Simulation summary

Ta6Co7 [R-3m], Zn-on-Co substitution (6-fold site), on 1 of 28 sublattice sites
functional: HSE06
near-Fermi-level density of states (DOS, window half-width ≈ 0.4 eV): 0.527 states/eV per atom

Ga4N3As [Cm], (010) surface, 5.0 Å film
functional: HSE06
E_vac − E_VBM: 5.80 eV

Ir3Co [Pmmm], Ru-on-Co substitution, 25% Ru-doped
functional: TASK
near-Fermi-level density of states (DOS, window half-width ≈ 0.4 eV): 0.896 states/eV per atom
spin polarization near the Fermi level: -11.41 %
total spin moment per cell: 7.134 μB
maximum spin magnetic moment on a single atom: 2.087 μB

Pd8Cu(110) surface [I4/mmm], film thickness 17.3 Å
functional: HSE06
near-Fermi-level density of states (DOS, window half-width ≈ 0.2 eV): 0.867 states/eV per atom

Ru2PtNiAl4 [P4mm], Pd-on-Ru substitution (14-fold site), on 1 of 8 sublattice sites
functional: r²SCAN
remark: doubtful
near-Fermi-level density of states (DOS, window half-width ≈ 0.4 eV): 0.342 states/eV per atom

Sr2LuNbO6 [P21/c], (010) surface, 8.7 Å film
functional: r2SCAN+D3(BJ)
electron affinity (EA): 2.53 eV

YLu3Cu4C4 [I-42m]
functional: PET-OMat-S (machine-learned potential)
bulk modulus B0: 122 GPa

PtAu3(100) surface [I4/mmm], film thickness 4.1 Å
functional: LDA
remark: doubtful: it includes the strain energy of another functional's geometry
E_surf: 1.92 J m-2

Zr8C4O [P-4m2]
functional: optPBE-vdW
near-Fermi-level density of states (DOS, window half-width ≈ 0.4 eV): 0.542 states/eV per atom

KNaAsH [P3m1]
functional: PBEsol
single-crystal elastic constant C44: 4.16 GPa
Poisson's ratio (Voigt–Reuss–Hill average): 0.283
polycrystalline longitudinal sound velocity: 3.472 km s⁻¹
vt (polycrystal): 1.911 km s⁻¹
θD^el: 220.0 K

ordered Cs1.5K0.5AgSb0.5As0.5 [Pm]
functional: HSE06
V/N: 38.7 Å³/atom

Mg4PtPdGe2(11-20) surface [P-6m2], film thickness 8.8 Å
functional: HSE06
near-Fermi-level density of states (DOS, window half-width ≈ 0.2 eV): 0.180 states/eV per atom

Mo2C [P-31m], Fe-on-Mo substitution, on 1 of 18 sublattice sites
functional: MACE-MPA-0 (machine-learned potential)
substitution energy: 0.58 eV

Y4BSe2S [Cmmm]
functional: PET-OMat-S (machine-learned potential)
V/N: 22.5 Å³/atom

V2Mo(110) surface [I4/mmm], film thickness 10.6 Å
functional: HSE06
near-Fermi-level density of states (DOS, window half-width ≈ 0.2 eV): 0.767 states/eV per atom

ordered K0.5Na0.5SnCl3 [R3], neutral Na on the Sn site (6-fold site), cell size N_atoms = 30
functional: r²SCAN
total spin moment per cell: 1 μB
maximum spin magnetic moment on a single atom: 0.289 μB

O3-NaTiS2 [R-3m], neutral H interstitial, cell size N_atoms = 28
functional: HISS
near-Fermi-level density of states (DOS, window half-width ≈ 0.4 eV): 0.168 states/eV per atom

SrMg2Rh2 [I4/mmm]
functional: PBEsol
single-crystal elastic constant C33: 114.4 GPa
single-crystal elastic constant C44: 29.43 GPa
Poisson's ratio (Voigt–Reuss–Hill average): 0.324

CaCu2O2 [I41/amd], Co-on-Cu substitution, 12.5% Co-doped
functional: PBEsol
total spin moment per cell: 2 μB
maximum spin magnetic moment on a single atom: 1.611 μB

VPdTe4, sheet
functional: HISS
maximum spin magnetic moment on a single atom: 1.655 μB

LaGd2Al3F18 [Immm]
functional: HISS
remark: doubtful
hole effective mass mh* harmonically averaged over directions: 6.100 m_e

PtPd3As [C2/m]
functional: vdW-DF
near-Fermi-level density of states (DOS, window half-width ≈ 0.4 eV): 0.498 states/eV per atom

Sc6Zn5Sn(010) surface [Cmmm], film thickness 21.3 Å
functional: r²SCAN
vacuum work function: 3.79 eV

Sc4InGeC2 [P-6m2], (11-20) surface, 6.6 Å film
functional: PBEsol
near-Fermi-level density of states (DOS, window half-width ≈ 0.2 eV): 0.414 states/eV per atom

Mg5MnPt6 [Immm]
functional: PBEsol
formation enthalpy: -0.73 eV/atom

SnBiSbTe4, neutral vacancy on the Sn sublattice (site 2 of 2) in a sheet, supercell size: 28 atoms, reference: pure elements
functional: r²SCAN
remark: doubtful
E_f: 1.34 eV

YIrSi3 [I4mm], Ge-on-Si substitution (5-fold site), on 1 of 15 sublattice sites
functional: PBEsol
substitution energy: 0.34 eV

AuAsTe4(010) surface [C2/m], film thickness 8.4 Å
functional: r2SCAN+SOC
vacuum work function: 4.42 eV

ordered ZnSe0.75Te0.25 [Pmm2], Bi-on-Te substitution, on 1 of 4 sublattice sites
functional: r2SCAN+D3(BJ)
a-axis lattice constant: 4.047 Å
b: 8.221 Å
c-axis length: 5.692 Å
average distance from the impurity site to the 4 nearest atoms: 2.772 Å
relative variation of the volume per atom: 0.336 %

Na4UO5 [I4/m], (001) surface, 6.9 Å film
functional: PBEsol+U
E_vac − E_VBM: 3.97 eV

Te2As2Se [R-3m]
functional: PBEsol+D3(BJ)
hole effective mass mh* harmonically averaged over directions: 0.247 m_e
Hill shear modulus: 38.60 GPa
polycrystalline Young's modulus (Hill): 96.06 GPa
single-crystal elastic constant C11: 123.8 GPa
single-crystal elastic constant C12: 30.45 GPa

SrAuSi [P63/mmc], neutral vacancy on the Au sublattice, cell size N_atoms = 24
functional: r²SCAN
mean outward displacement of first-shell atoms from the defect site: 0.181 Å
maximum change in position of a host atom: 0.181 Å